Simulation summary

formula; space group; system; method; remark; result; experiment
FePd3Cu; Cmcm, orthorhombic; -; MACE-MPA-0 (machine-learned potential); -; volume per atom 14 Å³ per atom; -
PdCo2B; Cmcm, orthorhombic; -; PBEsol+DMFT; -; "maximum long-time d-shell magnetic moment in the paramagnetic phase 0.597 Bohr magnetons; max. d-shell μ_inst 1.535 Bohr magnetons; m*/m_band 1.968"; -
strontium trisulfide (SrS3); P-42_1m, tetragonal; -; r2SCAN+D3(BJ); -; volume per atom 22 Å³ per atom; -
arsenious oxide (As2O3); P-42_1c, tetragonal; -; DFT-r2SCAN; -; conduction-band effective mass 0.70 mₑ; -
NbCu2Al; P4/mmm; -; DFT-PBEsol; without LO-TO splitting; highest Γ-point phonon frequency 294 cm^-1; -
TiAu2; I4/mmm, tetragonal; (110) biaxial strain, ε_∥ = +1.5%, ε_⊥ = 0; SOGGA; -; "average DOS within approximately ±0.2 eV of the Fermi level 0.616 states/eV per atom; mean magnitude of the group velocity on the Fermi surface 2.131 10⁵ m/s; spin polarization near E_F 31.74 %; max. atomic spin moment m_s 0.246 Bohr magnetons; E_strain 9.480 meV/atom; half-trace of the in-plane stress tensor (compression negative) 6.223 GPa"; -
Heusler MnCo2Si; -; +1.2% (001) biaxial strain; DFT-HSE06; -; magnetic moment 1.3 Bohr magnetons per atom; unstrained MnCo2Si (full-Heusler, Fm-3m): saturation moment per atom = 1.27 μB (bulk)
HfZr2S3Se3; R3, rhombohedral; ε_[11-20] = -1.5%, uniaxial; rev-vdW-DF2; -; volume per atom 23 Å³ per atom; -
Cd3SbI3; Pm-3m, cubic; -; DFT-HSE06; -; volume per atom 33 Å³ per atom; -
KSbTe2; R3m; -; DFT-r2SCAN; -; theoretical E_g 0.8 eV; -
EuAgGa3; I4mm, tetragonal; -; PET-OMat-S (machine-learned potential); not the ground state; volume per atom 21 Å³ per atom; -
NaCa2Ga4; Immm; -; DFT-PBEsol; -; volume per atom 23 Å³ per atom; -
FeCuGe; Cmcm, orthorhombic; -; DFT-r2SCAN; -; "average DOS within approximately ±0.4 eV of the Fermi level 0.459 states/eV per atom; max. atomic spin moment m_s 2.731 Bohr magnetons"; -
Cs2SnCl4I2; I4/mmm; -; DFT-PBEsol; -; "Hill-averaged shear modulus G_H 5.25 GPa; isotropic Young's modulus in the Voigt–Reuss–Hill (VRH) scheme 13.59 GPa; elastic stiffness constant C11 20.50 GPa; elastic stiffness constant C12 7.31 GPa; elastic stiffness constant C13 8.92 GPa"; -
Ag2SnSTe2; P3m1; on the lattice of In2SnSTe2; LDA (VWN); -; average DOS within approximately ±0.2 eV of the Fermi level 0.770 states/eV per atom; -
HgGeTeO6; P312, trigonal; -; SevenNet-l3i5 (machine-learned potential); -; lowest zone-centre optic mode frequency (negative when imaginary) 79.56 cm^-1; -